According to r²SCAN, the Sr2AgHgCdV3O12(011) surface (Ibca, no. 73) (remark: may be polar) has a surface energy σ of 0.84 J/m2.

According to r²SCAN, Nb3MoB8 (P6/mmm, no. 191) has a cell volume per atom of 9.1 Å³/atom.